[rev-vdW-DF2//r2SCAN+rVV10] clean Ge(001)-2×1, neutral B atom on Ge's site, 1.28 nm² cell (remark: r2SCAN+rVV10 missed its lab check): E(top layer) − E(layer 9) = 0.45 eV, E(layer 3, between dimer rows) − E(layer 9) = 0.26 eV, energy change on moving the atom from the ninth to the third layer, beneath a dimer row = 0.05 eV, E_seg(9→4), inter-row site, negative = favourable = 0.18 eV, segregation energy from the ninth to the fourth atomic layer (under a dimer row), negative if favourable = -0.16 eV, E_seg(9→6), negative = favourable = -0.01 eV
[ωB97X-D3(BJ)] the gas-phase oxygen transfer MoO2I2 + CO → MoOI2 + CO2: ΔS of reaction at 1 bar and 298 K = 14.1 J/(mol K), reaction zero-point energy change ΔE_ZPE = 6.8 kJ/mol
[HSE06 ΔSCF on r2SCAN+rVV10 geometries] (101)-oriented α-cristobalite SiO₂ with a single-silanol surface concentration of 4.9 × 10¹⁴ cm⁻², F atom (bonded to Al) of intact adsorbed AlF3, coverage 0.61 per nm² (remark: its lab check passed, but had no case like this): binding energy E_b of the fluorine 1s level with respect to the vacuum level of the surface without adsorbates (calibrated to one measured line) = 691.06 eV
[HSE06 on r2SCAN+rVV10 geometries] nonpolar layered hexagonal GaN with its layers kept flat and 41.7% of its cation sites taken by Sc in unbroken chains along c, stress-free, Ga28Sc20N48 cell (remark: not checked against measurements): total energy difference with respect to the wurtzite phase = 155.6 meV per formula unit
[BEEF-vdW on rescaled rev-vdW-DF2 geometries] inward B diffusion at Ru(0001), 1.7 B atoms/nm², from its most stable site up to 2.15 Å deep to that 2.15 to 4.3 Å deep (remark: not checked against measurements): overall ΔE‡ (no ZPE correction) = 2.43 eV
[HISS] N dopant at the O site of amorphous In-Zn-O with cation ratio In:Zn = 2:1, at an O site originally bonded to Zn at 2.09 Å, In at 2.15 Å, In at 2.17 Å, In at 2.21 Å (remark: a learned potential made the glass; not checked against measurements, and a related check on crystals missed; a single hole may be bound too weakly; one site in one model): trap depth E_c − E_t (+/0) = 0.38 eV, trap depth E_c − E_t (0/-) = 0.75 eV, trap level E_t − E_v (+/0) = 2.31 eV, trap level E_t − E_v (0/-) = 1.94 eV
[r2SCAN+rVV10] lone Rh adatom on a suspended h-BN sheet, one layer thick, with one SW defect, at the transition state for passing through (remark: the atom heals the defect): height relative to the layer mid-plane (negative below) = 2.22 Å, net atomic charge of Rh from Bader analysis = 0.21 e, site-projected moment of Rh (Hirshfeld scheme) = 0.84 μB, M_tot = 1 μB, minimum Rh–N distance = 1.92 Å, sheet distortion energy (E_dist) = 0.76 eV
[ωB97M-V//PBE0-D3(BJ)] gas-phase reaction Te(NMe2)2 + H2O → Te(NMe2)(OH) + HNMe2 (remark: not checked against measurements; the barrier from the reactants' complex may be much higher): ΔH‡ (298 K), one step, relative to separated reactants = 37.1 kJ/mol, activation Gibbs energy ΔG‡ at 298 K and 1 bar for a single step, with separated reactants as the zero of energy = 81 kJ/mol, activation Gibbs energy ΔG‡ at 500 K and 1 bar for a single step, with separated reactants as the zero of energy = 112 kJ/mol, activation Gibbs energy ΔG‡ at 700 K and 1 bar for a single step, with separated reactants as the zero of energy = 141 kJ/mol
[PBEsol on HSE06 geometries] alpha-Al₂O₃, Ge–vacancy defect pair (GeAl–VAl), charge 0, spin 1, about C1 symmetry, nucleus: Al with 6 O at 1.82 to 1.99 Å, 1.94 Å from the atom with the most spin (remark: the ground state is unsure; the isotropic part lacks core polarization): isotropic component of the aluminum-27 hyperfine interaction = -8.82 MHz, axial part b of the aluminum-27 hyperfine interaction (A∥ = A_iso + 2b) = 0.41 MHz
[r2SCAN+rVV10] cristobalite-like GeSe₂ (I-42d, no. 122), W dopant on a Ge site (WGe): QTAIM charge of the W atom with the defect in the +2 charge state = 1.47 e, QTAIM charge of the W atom with the defect in the +1 charge state = 1.40 e, QTAIM charge of the W atom with the defect in the 0 charge state = 1.30 e
[r2SCAN + a Boltzmann size-effect model] Ag₂LiGe (Fm-3m, no. 225), averaged over orientations, single crystal with fully diffuse surfaces (remark: not checked against measurements; its bulk resistivity comes from a calculation that missed its lab check; the phonons aren't converged): electrical resistivity as a 5 nm thin film at 295 K = 24.4 μΩ-cm, electrical resistivity as a 10 nm thin film at 295 K = 18.9 μΩ-cm, electrical resistivity as a 20 nm thin film at 295 K = 16.0 μΩ-cm, electrical resistivity as a 50 nm thin film at 295 K = 14.3 μΩ-cm
[PBEsol] In-doped wurtzite Al₀.₈₃Sc₀.₁₇N with In on 2.08% of cation sites, stress-free, one quasi-random Al39Sc8InN48 cell, single domain (remark: not checked against measurements): C11 = 325 GPa, C12 = 140 GPa, C13 = 123 GPa, C33 = 265 GPa, C44 = 98 GPa
[harmonic transition-state theory on rev-vdW-DF2] reaction AlCpCl2* → AlCl2* + (Cp)* on Al-terminated γ-TiAl(110) (remark: this method missed its lab check on barriers): log10 of the forward rate coefficient in s⁻¹ at 200 °C = 8.9, log10 of the forward rate coefficient in s⁻¹ at 300 °C = 9.6, log10 of the forward rate coefficient in s⁻¹ at 400 °C = 10.1, log₁₀(k_−1/s⁻¹), reverse step, per site with θ = 1 for each reacting adsorbate, T = 300 °C = 10.1, log10 of the reactive uptake coefficient per gas-surface collision at T = 300 °C = 0.0
[rev-vdW-DF2 on r2SCAN+rVV10 geometries] Co adatom on a free-standing GaSe monolayer containing a single top-layer Se vacancy (remark: not checked against measurements; leaving the opening costs more): through-sheet diffusion barrier from the deepest site = 2.62 eV
[r²SCAN] In-Zn-O in the amorphous phase (In:Zn at. ratio 1:3), Zn atom (bonded to 3 O; 3.93 Å from the defect) at interstitial H (charge +1; as a hydroxyl; nearest metals Zn at 2.5 Å, Zn at 2.5 Å, Zn at 2.6 Å, Zn at 2.6 Å and Zn at 2.6 Å) (remark: such values missed their lab check; a learned potential made the glass; includes a lasting rearrangement of the glass): C_Q (e²qQ/h) of ⁶⁷Zn = 47.4 MHz, EFG asymmetry parameter η = 0.51
[HSE06] Sb adatom on a freestanding GaS monolayer (remark: such values missed their lab check): trap level E_t − E_v (+/0) = 1.29 eV, trap depth E_c − E_t (+/0) = 1.95 eV, (+1/0) charge transition level relative to the vacuum level = -5.49 eV, trap level E_t − E_v (0/-) = 3.08 eV, trap depth E_c − E_t (0/-) = 0.16 eV, (0/-1) charge transition level relative to the vacuum level = -3.70 eV